We ran optB88-vdW//r2SCAN+rVV10 on the reaction MoCl5 → MoCl4* + Cl* at a full inhibitor layer of butylphosphonic acid (bound by BuPO3H2 + OH* → PC4H10O3* + H2O; 3.4 per nm²), less one molecule per cell, on amorphous TiO2 with 4.1 OH per 100 Å² of surface (lateral cell area: 1.46 nm²) (remark: not checked against measurements; one patch of a glass that a learned potential made; the reference layer relaxed to a lower form) and found that its reaction energy (from the separated reactants to the adsorbed products) is -0.77 eV.
When an N atom (in C8H22MoN4; bonded to 2 C and Mo, and to W of the surface; N-C 1.45 to 1.47 Å, N-Mo 2.20 Å, N-surface W 2.12 Å) of reacted Mo(NMe2)4 (split into C8H22MoN4 (on W) and 2 × H (on W)) on adsorbate-free W (110) facet (areal coverage of 0.88 per square nanometer) is calculated with r2SCAN ΔSCF on r2SCAN+rVV10 geometries (remark: not checked against measurements; other products may be lower), the core-level N 1s binding-energy shift (relative to N bonded to 2 C and Mo in gaseous Mo(NMe2)4, after adding the adsorbate-free surface's work function) is 0.48 eV, the initial-state part of the N 1s shift (relative to N bonded to 2 C and Mo in gaseous Mo(NMe2)4, after adding the adsorbate-free surface's work function) is 2.79 eV and the final-state (screening) part of the N 1s shift (relative to N bonded to 2 C and Mo in gaseous Mo(NMe2)4, after adding the adsorbate-free surface's work function) is -2.31 eV.
We ran rev-vdW-DF2 on NH2 overlayer on CoSi(100) with both Co and Si exposed (simulation cell of 1.17 nm² in the surface plane) (remark: the surface itself rearranges; at best metastable in rev-vdW-DF2; a forced packing, past saturation) and found that its work function (16.2 per nm²) is 2.66 eV and its mean Bader charge per adsorbate (16.2 per nm²) is -0.62 e.
We ran ωB97X-D3(BJ) on gaseous PtH(SiHCl2)(CH3)2(cod) (cod: 1,5-cyclooctadiene) and found that its dipole moment is 6.07 D.
When a Zn atom (neighbours O at 1.92, 1.95 and 2.00 Å; nearest metal Zn at 2.93 Å; 1.85 Å from the defect) at an O vacancy (charge +1; the missing O was bonded to 1 Ga and 3 Zn; nearest metals Ga at 1.8 Å, Zn at 1.9 Å, Zn at 2.1 Å, Zn at 2.6 Å and Zn at 3.3 Å) in amorphous oxide with a metal composition of In:Ga:Zn = 1:3:6 is calculated with HSE06 on r2SCAN geometries (remark: not checked against measurements; a learned potential made the glass; the isotropic part lacks core polarization; this form is never the stable one in HSE06), the isotropic ⁶⁷Zn hyperfine coupling is 139 MHz, the principal ⁶⁷Zn hyperfine value (smallest in size) is 130 MHz, the principal ⁶⁷Zn hyperfine value (middle in size) is 133 MHz and the principal ⁶⁷Zn hyperfine value (largest in size) is 155 MHz.
When the entrance-channel complex of the gas-phase CuCl + SiH2I2 → CuI + SiH2ClI exchange reaction (singlet spin state) is calculated with ωB97X-D3(BJ), the Cu-Cl distance (bond that the reaction breaks) is 2.10 Å, the Cu-Cl Mayer bond order (bond that the reaction breaks) is 0.94, the Si-I distance (bond that the reaction breaks) is 2.48 Å, the Si-I Mayer bond order (bond that the reaction breaks) is 0.94, the Cu-I distance (bond that the reaction forms) is 2.46 Å and the Cu-I Mayer bond order (bond that the reaction forms) is 0.63.
When B2H6 adsorbed on Si-CH3-terminated a-SiO2 (4.1 Si-CH3 nm⁻²) (adsorbed without dissociation, 0.69/nm²) is calculated with RPBE-D3//r2SCAN+rVV10 (remark: not checked against measurements; one small patch, and a learned potential made the glass), the adsorption energy (negative if bound) is -0.36 eV.
We ran scalar-relativistic MP2 on the phosphorus–vanadium neutral-atom pair in isolation (energies in the center-of-mass system, collision at zero impact parameter, lowest state found) (remark: not checked against measurements; less sure, as one determinant describes the pair poorly) and found that its distance of closest approach (at 30 eV) is 1.163 Å.
We ran ωB97M-V//ωB97X-D3(BJ) on gaseous ZnEt(NiPr2) (name: (diisopropylamido)(ethyl)zinc) (remark: not checked against measurements; the ion is at best metastable) and found that its adiabatic electron affinity is -0.44 eV and its anion vertical detachment energy is 0.34 eV.
We ran r2SCAN+rVV10 on a surface O atom (bonded to 2 Hf; 0.7 Å below the adsorbate-free surface's top heavy atom) beside the adsorbed product of the step O-H* + (O)2Hf(C5H5)(NMe2)* → (O)3Hf(C5H5)* + HNMe2 (earlier: HfCp(NMe2)3 binds at O-H and loses NMe2 as HNMe2, then the grafted group loses NMe2 as HNMe2 to another O-H) on surface-hydroxylated m-HfO2(-111) (2.3 OH_t and 2.3 OH_br per nm²) (areal coverage of 0.76 per square nanometer) (remark: the product may have lower forms) and found that its shortest bond length O-Hf is 1.96 Å and its longest bond length O-Hf is 1.97 Å.
We ran rev-vdW-DF2//r2SCAN+rVV10 on dichlorobis(cyclopentadienyl)hafnium adsorbed on a full inhibitor layer of acetic acid (bound by AcOH → C2H3O2* + ½ H2; 7.6 per nm²), less one molecule per cell, on bare Ru(0001) (1.57 nm² cell) (remark: not checked against measurements) and found that its molecular adsorption energy (negative if bound) is -0.40 eV.
We ran RPBE on off-center Cl on Ni's site in Ni3Si (Pm-3m) (remark: not checked against measurements) and found that its formation energy relative to that of Cl's most stable site (extreme Ni-rich limit, where a native defect costs no energy) is 1.70 eV, its formation energy relative to that of Cl's most stable site (extreme Si-rich limit, where a native defect costs no energy) is 0.00 eV and its formation energy relative to that of Cl's most stable site (chemical potentials midway between their two extremes) is 0.62 eV.
We ran PBEsol on r2SCAN+rVV10 geometries on a vacuum-separated HfO2 (101) slab containing 6 cation planes and constructed from the tetragonal structure (space group P42/nmc) (indexed on a 3.6 × 3.6 × 5.2 Å cell, bare, doped with 1 Ta for Hf and 1 N for O per 45 Å² cell, dopants in the outermost cation layer) (remark: the same calculation in r2SCAN+rVV10 missed its lab check; the doped film is only metastable; the doped film is only metastable with the dopants in the middle) and found that its segregation energy from the film's middle (negative if favorable) is -0.403 eV per Ta.
When gaseous AlMe2(NHMe)⁻ (doublet, anion of: dimethyl(methylamido)aluminium) is calculated with ωB97X-D3(BJ) (remark: the ion is at best metastable), the zero-point energy is 3.363 eV.
We ran hybrid DFT (HSE06) on the W interstitial in ferroelectric lithium niobate (remark: a lower state may be missing; spin-orbit coupling matters here, and is left out; less sure for a partly filled d or f shell; an unsure finite-size correction; the host's gap is unsure; the guest may have taken a host atom's site; this method missed its lab check) and found that its transition level above valence band (+6/+5) is 3.30 eV and its transition level below conduction band (+6/+5) is 1.93 eV.
When the 180° domain wall on (31-40) in wurtzite SiC (an IDB* with a kink every 3½ cells, whose step moves those kinks, at +2% biaxial strain across the polar axis) is calculated with LDA on r2SCAN+rVV10 geometries (remark: not checked against measurements), the wall energy is 489.7 mJ/m² and the barrier for the whole wall to move one step is 243.8 mJ/m².
We ran DFT (LDA) on Zn and Hf co-doped wurtzite GaN (8.33% and 8.33% of cation sites, respectively) ((0001) film, εxx = εyy = -2%, single SQS cell (Ga40Zn4Hf4N48)) (remark: not checked against measurements) and found that its electromechanical coupling kt² is 1.6 %.
We ran r2SCAN+rVV10 on Be and Hf co-doped wurtzite AlN (12.5% and 12.5% of cation sites, respectively) (cell and ions relaxed to zero stress, single Al36Be6Hf6N48 SQS cell) (remark: the same calculation in HSE06 missed its lab check) and found that its calculated band gap (counting any defect levels) is 2.8 eV.
We ran r2SCAN+rVV10 on the reaction Hf(NMe2)4 → Hf(NMe2)3* + NMe2* (dissociative adsorption) on uncovered (10-10) face of ZnO in the wurtzite structure (1.34 nm² slab cell) (remark: crowded by its periodic images; the saddle covers only a later part of the step) and found that its Hf-O distance at the transition state (a bond that the reaction forms) is 2.13 Å, its N-Zn distance at the transition state (a bond that the reaction forms) is 1.92 Å, its Hf-N distance at the transition state (a bond that the reaction breaks) is 2.95 Å and its lower bound on the transition state's imaginary frequency is 31 cm-1.
We ran HSE06 ΔSCF on an N atom (bonded to 1 H at 1.01 Å and 3 Ga at 1.96 to 1.97 Å; bonded to the added H; 3.7 Å into the GaN from the interface at the Ga face (0001) of GaN) at interstitial H (charge +1; 4.7 Å into the GaN from the interface at the Ga face (0001) of GaN) in a stack of SiO2 on polar-face GaN (remark: atoms' shifts narrowly missed their lab check; one small model of the interface) and found that its core-level N 1s binding-energy shift (relative to the mean line inside the GaN without the defect) is 1.20 eV.
We ran r2SCAN on r2SCAN+rVV10 geometries on a surface Si atom (bonded to 4 Si, and to Zr of the adsorbate; 1.5 Å below the adsorbate-free surface's top heavy atom) beside reacted ZrCl4 (split into Cl2Zr (on Si) and 2 × Cl (on Si)) on bare Si(100), with buckled dimers (p(2×2)) (coverage 0.85 per nm²) (remark: other products may be lower) and found that its Bader charge of Si (ground state) is -0.28 e and its Bader charge of Si (with the core hole, counting its charge) is -1.43 e.
We ran HSE06 on r2SCAN geometries on a Zn atom (bonded to 4 O at 1.92 to 2.06 Å) (the lower in coupling of 2 such) in amorphous indium zinc oxide with an atomic In:Zn ratio of 1:5 (defect-free, melt-quenched sample 1) (remark: such values missed their lab check; a learned potential made the glass) and found that its quadrupole coupling C_Q of ⁶⁷Zn is -21.0 MHz.
We ran scalar-relativistic ωB97M-V on the titanium–tin neutral-atom pair in isolation (state: lowest found, energy reference: free atoms) (remark: not checked against measurements) and found that its interaction energy (1.2 Å apart) is 72.27 eV, its interaction energy (1.3 Å apart) is 48.34 eV, its interaction energy (1.4 Å apart) is 32.38 eV, its interaction energy (1.5 Å apart) is 21.42 eV, its interaction energy (1.6 Å apart) is 14.16 eV and its interaction energy (1.8 Å apart) is 5.943 eV.
When interstitial H in HfSiO4 (I41/amd) (charge +1, atom: Si with 4 O at 1.60 to 1.71 Å, 2.2 Å from the defect) is calculated with PBEsol ΔSCF on r2SCAN geometries (remark: such values missed their lab check; the frozen core may make Si's shifts 10 to 20% too large), the core-level Si 2p binding-energy shift (relative to the perfect crystal) is 0.85 eV.
When regular Ge-Ge bond near the GeO2/Ge(001) interface (1.1 Å into the Ge from interface 1, total charge 0, reaction: among the atoms of Ge-Ge + NH3, a step that breaks Ge-Ge, Ge-Ge, Ge-N and N-H and forms Ge-H, Ge-N and Ge-H) is calculated with r2SCAN+rVV10 (remark: one path at one site in one model; not checked against measurements), the reaction energy (final less initial state) is 2.59 eV.
We ran DFT (PBEsol) on TiO2 in the rutile structure with Ta on 1 of the Ti sites and N on 1 of the O sites in 16 formula units (Cm symmetry, lowest in energy of the configurations tested, zero-stress cell, axes as in ideal rutile (a ≤ b), single domain at constant strain and 0 K) (remark: the same calculation in r2SCAN+rVV10 missed its lab check; functionals disagree on how polar it is; the cell is polar, so this may be a frozen ferroelectric's response; undoped rutile TiO2 comes out much too soft) and found that its permittivity between fields of ±1 MV/cm (along c) is 349, its polarization induced by 1 MV/cm (along c, in the stiffer sense) is 28.84 μC/cm², its energy density stored at 1 MV/cm (along c, in the stiffer sense) is 10.74 J/cm³, its polarization induced by 1 MV/cm (along c, in the softer sense) is 32.72 μC/cm² and its energy density stored at 1 MV/cm (along c, in the softer sense) is 11.28 J/cm³.
When an N vacancy near the interface of pseudomorphic Al0.25Ga0.75N on GaN(0001) (6.1 Å into the Al0.25Ga0.75N from interface 1, the Ga face, (0001), of GaN against Al0.25Ga0.75N, at a site bonded to 1 Al + 3 Ga) is calculated with DFT (r2SCAN) (remark: one site in one model; the same calculation in HSE06 missed its lab check), the effective correlation energy U (charge +2) is -0.02 eV, the effective correlation energy U (charge +1) is 2.57 eV and the effective correlation energy U (charge 0) is 0.26 eV.
We ran LC-ωPBE-D3(BJ)/SMD//B3LYP-D4 on the oxidation of the Si-Si bond in the silicon cluster model SiH2(SiH3)-SiH3 by H2SO5 in aqueous solution (3 additional explicit water molecules, 1 M preassociated etchant, single-step oxidation) (remark: this method missed its lab check) and found that its Gibbs energy barrier at 25 °C (largest rise from the reactants or any minimum reached first) is 154.3 kJ/mol and its log10 of the Eyring rate per bond in s⁻¹ (25 °C, 1 mol/L of preassociated etchant) is -14.2.
When an In atom (bonded to 5 O; 3.61 Å from the defect) at interstitial H (charge -1; as a hydroxyl; nearest metals Zn at 2.5 Å, In at 2.5 Å, In at 2.6 Å, Zn at 2.6 Å and In at 3.6 Å) in low-density a-InGaZnO4 model with ρ = 5.24 g·cm⁻³ is calculated with DFT (r2SCAN) (remark: such values missed their lab check, which had only other elements; a learned potential made the glass; metals trap two of the electrons, and in HSE06 such forms are almost never as stable as charge +1; includes a lasting rearrangement of the glass), the quadrupole coupling C_Q of ¹¹⁵In is -370 MHz and the field-gradient asymmetry η is 0.37.
We ran HSE06 on r2SCAN geometries on an O atom (neighbours Ga at 1.92 Å (which has 3 O), In at 2.13 Å (6 O), In at 2.16 Å (5 O); 3.0 Å from the defect) at an O vacancy (charge 0; the missing O was bonded to 3 In and 1 Ga; nearest metals Ga at 1.4 Å, In at 1.8 Å, In at 2.3 Å, In at 2.9 Å and Ga at 3.7 Å) in amorphous oxide with a metal composition of In:Ga:Zn = 3:2:1 (remark: such values missed their lab check; a learned potential made the glass; the structure isn't a minimum in HSE06) and found that its quadrupole coupling C_Q of ¹⁷O is 2.88 MHz and its field-gradient asymmetry η is 0.65.
We ran rev-vdW-DF2 on W_2 on single-layer MoTe2 (not reacted with the substrate) (remark: the same calculation in r2SCAN+rVV10 missed its lab check; rests on an intact structure that is metastable against reacting with the surface) and found that its energy of the heaped or upright form less the flat-lying form is 0.20 eV.
When aqueous-phase scission of the indium–antimony bond in InCl2(H2O)-SbH2 (a molecular model for InSb) by the OH⁻ ion (reactants plus 3 explicit H2O, etchant conc. 1 M, hydrolysis route) is calculated with r2SCAN-D4/SMD//B3LYP-D4 (remark: this method missed its lab check; the metal has fewer neighbors than in many solids, so may react far more easily than its film; the metal may hold too few waters; ωB97M-V's barriers on metals are below measured ones), the Gibbs energy barrier at 25 °C (largest rise from the reactants or any minimum reached first) is 111.8 kJ/mol and the log10 of the Eyring rate per bond in s⁻¹ (25 °C, 1 mol/L of etchant) is -6.8.